DFT results

Within r2SCAN+rVV10, Ba3In2P4 in C2/c is found to have a computed least direct gap of 1.48 eV.

Within HSE06, monoclinic NaGaP in C2/m is found to have a computed least direct gap of 1.45 eV.